Simulation summary

An N atom (bonded to 4 Ga at 1.94 to 1.96 Å; 3.2 Å from the defect's centre; 4.2 Å into the GaN from the interface at the Ga face (0001) of GaN) at an N vacancy (charge 0; spin moment 1 μB; 4.2 Å into the GaN from the interface at the Ga face (0001) of GaN) in a stack of Al₀.₂₅Ga₀.₇₅N grown pseudomorphically on GaN(0001) was studied in PBEsol ΔSCF on HSE06 geometries (remark: atoms' shifts narrowly missed their lab check; one small model of the interface; the alloy is an ordered stand-in), where its N 1s core-level shift in the initial-state approximation, with respect to the same atom in the absence of the defect equals 0.03 eV and its final-state term of ΔEB(N 1s) relative to the same atom in the defect-free model equals -0.16 eV.

Within r2SCAN ΔSCF on r2SCAN+rVV10 geometries, a surface N atom (bonded to N and 2 Si; 0.1 Å below the adsorbate-free surface's top heavy atom; one of 2 alike) beside intact adsorbed O3 on bare β-Si3N4(10-10) (coverage 0.76 per nm²) (remark: its lab check passed, but had no case like this; a bond of the surface opens) is found to have a N 1s CLS in the initial-state approximation, relative to the substrate peak of 0.78 eV.

An N atom (bonded to 2 C and Hf, and to Ta of the surface; N-C 1.47 to 1.48 Å, N-Hf 2.13 Å, N-surface Ta 2.37 Å) of intact adsorbed Hf(NEtMe)4 on clean, distorted cubic TaN(100) surface (surface coverage 0.65 nm⁻²) was studied in r2SCAN ΔSCF on r2SCAN+rVV10 geometries (remark: its lab check passed, but had no case like this; the thin slab distorts; the surface is metastable, as it has a lower form; the slab is probably too thin, so it may be 0.4 eV off), where its N 1s CLS in the initial-state approximation, relative to the substrate peak equals 0.21 eV.

Within r2SCAN ΔSCF on r2SCAN+rVV10 geometries, an N atom (bonded to 2 C and Ge; N-C 1.47 to 1.48 Å, N-Ge 1.89 Å) of intact adsorbed Ge(NMe2)4 on clean Cu(111) (surface coverage 1.14 nm⁻²) (remark: not checked against measurements) is found to have an initial-state part of the N 1s shift (relative to N bonded to 2 C and Ge in gaseous Ge(NMe2)4, after adding the adsorbate-free surface's work function) of 2.62 eV.

Within r2SCAN ΔSCF on r2SCAN+rVV10 geometries, an N atom (in N2O; bonded to N and O) of reacted N2O (turned into CH3N2O (with CH3 from the slab, on Si)) on Si(111), with one CH3 on each top Si atom (coverage 0.87 per nm²) (remark: not checked against measurements; other products may be lower) is found to have an initial-state part of the N 1s shift (relative to N bonded to N and O in gaseous N2O) of -3.37 eV.

An N atom (in C6H18N3Ti; bonded to 2 C and Ti; accepting an H bond from N; one of 2 alike) of the adsorbed product of the step N-Ti(NEtMe)3* + NH3 → N-Ti(NH2)(NEtMe)2* + HNEtMe (earlier: Ti(NEtMe)4 binds at N-H and loses NEtMe as HNEtMe) on NH/TiN(111) (1 ML, bulk-continuation N sites) (surface coverage 1.08 nm⁻²) was studied in r2SCAN ΔSCF on r2SCAN+rVV10 geometries (remark: not checked against measurements; an idealized termination; the product may have lower forms), where its initial-state part of the N 1s shift (relative to N bonded to 2 C and Ti in gaseous Ti(NEtMe)4, after adding the adsorbate-free surface's work function) equals -0.75 eV.

An N atom (bonded to 3 Si at 1.76 to 1.80 Å; 5.1 Å from the defect's centre; 2.9 Å into the amorphous Si3N4 from the other interface) at an N vacancy (charge 0; spin moment 1 μB; 4.2 Å into the amorphous Si3N4 from the interface) in a stack of Si3N4 on Si(111) was studied in PBEsol ΔSCF on HSE06 geometries (remark: atoms' shifts narrowly missed their lab check; one small model of the interface; atoms move off their sites), where its N 1s core-level shift in the initial-state approximation, with respect to the same atom in the absence of the defect equals 2.32 eV and its final-state term of ΔEB(N 1s) relative to the same atom in the defect-free model equals -0.05 eV.

Within r2SCAN ΔSCF on r2SCAN+rVV10 geometries, an N atom (in C16H40N4Ta, which has no bond to the surface; bonded to C and Ta) of reacted Ta(NtBu)(NEt2)3 (turned into C16H40N4Ta (with H from the slab, with no bond to the surface)) on Ru(0001) with 1 ML of H in fcc sites (surface coverage 0.63 nm⁻²) (remark: not checked against measurements; other products may be lower) is found to have an initial-state part of the N 1s shift (relative to N bonded to C and Ta in gaseous Ta(NtBu)(NEt2)3, after adding the adsorbate-free surface's work function) of 2.43 eV.

Within r2SCAN ΔSCF on r2SCAN+rVV10 geometries, an N atom (in NH; bonded to H, and to O of the surface; accepting an H bond from O) of reacted atomic N (turned into NH (with H from the slab, on O)) on amorphous Al₂O₃ with 7.2 OH groups/nm² (surface coverage 0.90 nm⁻²) (remark: not checked against measurements; one small patch, and a learned potential made the glass; the surface is metastable, as it has a lower form; other products may be lower; about the mean of a spin-split line) is found to have an initial-state contribution to the nitrogen 1s chemical shift from nitrogen with 3 bonded hydrogen neighbours in NH₃ vapour of 1.85 eV.

An N atom (bonded to 1 Si at 1.76 Å and 3 Ga at 1.93 to 2.00 Å; 2.0 Å from the defect's centre; 0.9 Å into the GaN from the interface) at a Ga dangling bond (backed by three N) (charge 0; spin moment 1 μB; 0.7 Å into the GaN from the interface) in a stack of SiO2 on GaN(1-100) was studied in PBEsol ΔSCF on HSE06 geometries (remark: atoms' shifts narrowly missed their lab check; one small model of the interface), where its N 1s core-level shift in the initial-state approximation, relative to the average for atoms inside the GaN in the absence of the defect equals -0.33 eV and its screening part of ΔBE(N 1s) vs. avg. BE inside defect-free GaN equals 0.27 eV.